First-principles data

Calculations on Al2In2P3As (Amm2) with MACE-MPA-0 (machine-learned potential) yield an energy of formation of -0.40 eV per atom.

With RPBE, we obtain for In2AlGaO6 (R3) an energy of formation of -1.84 eV per atom.

Calculations on TiVRuC (P-3m1) with PET-OMAD-S (machine-learned potential) yield an energy of formation of -0.52 eV per atom.

Calculations on Y3LuO6 (Cm) with MACE-MPA-0 (machine-learned potential) yield an energy of formation of -3.67 eV per atom.